DFT results

compound, space group, theory, K0 [GPa]
Fe10Si, C2/m, r2SCAN, 183
CrAsS, Pca21, r2SCAN, 100
TaAgAl2, P4/mmm, r2SCAN, 147
Ca2Pt3Al, R-3m, r2SCAN, 125